Computed values

According to r²SCAN, bismuth incorporated on the tin sublattice in Rb2Sn2O3 (rubidium tin oxide) in R-3m, #166 (x_Bi = 12.5%) (remark: doubtful: the moment doesn't fit the electron count, so bands are partly filled on this k-mesh) has a total spin moment m_s of the cell of 0.856 μB and a maximum atom-resolved spin moment of 0.166 μB.
According to LDA, Bi substituting for Po in La2S2Po in P-3m1 (16.7% Bi) (remark: doubtful: the moment doesn't fit the electron count, so bands are partly filled on this k-mesh) has a total spin moment m_s of the cell of 0.534 μB and a maximum atom-resolved spin moment of 0.294 μB.